Simulation summary

| formula | case | functional | remark | ε_vert(-1 → -2) − E_VBM(orthorhombic Hf0.5Zr0.5O2) [eV] | reorganization energy in the final charge state, q = -1 → -2 [eV] | ε_vert(-2 → -1) − E_VBM(orthorhombic Hf0.5Zr0.5O2) [eV] | reorganization energy in the final charge state, q = -2 → -1 [eV] | ΔQ (-1/-2) [amu^½ Å] |
|---|---|---|---|---|---|---|---|---|
| an O vacancy near the interface of orthorhombic Hf0.5Zr0.5O2(100) on amorphous Al2O3 | 4.6 Å into the orthorhombic Hf0.5Zr0.5O2 from interface 2, at a site bonded to 1 Hf + 2 Zr | HSE06 | one site in one model; a metastable level; this method missed its lab check; includes rebonding | 5.85 | 0.79 | 4.12 | 0.94 | 6.3 |